DFT results

Calculations on YPt2Al9 (I41/amd) with r2SCAN yield a DOS at E_F with SOC of 0.37 per eV per atom and a cohesive energy with SOC of 4.45 eV per atom.
With r2SCAN+U, we obtain for Ba2CrF6 (Cmce) a μ_Cr of 3.06 Bohr magnetons.
With r2SCAN, we obtain for YAg3Ti4O12 (Im-3) an Im ε_inter at ħω = 3 eV of 4.2 and an Im ε_inter at ħω = 5 eV of 5.3.
Calculations on TiIr5 (Cmmm) with r2SCAN yield an Im ε_inter at ħω = 3 eV of 29 and an Im ε_inter at ħω = 5 eV of 8.1.